DFT results

rev-vdW-DF2 run on surface step Ir(C2H4)(acac)* → Ir(C2H4)* + acac* on the Ir(111) surface, acac: acetylacetonate (remark: this method puts whole depositions too far uphill) finished: reaction energy (each species adsorbed separately) = 0.00 eV
rev-vdW-DF2 run on *SiHCl → *SiH + *Cl over Mo(321) (remark: not checked against measurements) finished: reaction energy (each species adsorbed separately) = -1.22 eV